Formula; Space group; Theory; Lowest phonon frequency at cell-doubling wave vectors (r2SCAN+U, negative if imaginary) [cm-1]; r2SCAN+U maximum zone-center phonon frequency without the nonanalytic correction [cm-1]; Imaginary soft-mode frequency from r2SCAN with a Hubbard U correction (most negative value, 0 if none) [cm-1]; r2SCAN+U frequency of the lowest zone-center optical mode (imaginary reported as negative) [cm-1]; Highest lattice vibrational frequency from r2SCAN with a Hubbard U correction [cm-1]
V₇O₁₃; P1̄; r2SCAN+U, harmonic; -240; 763; -240; -175; 773
Cr₈O₂₁; P1̄; harmonic phonons (r2SCAN+U, with PBEsol+U's Born charges); -28; 1089; -28; -26; 1093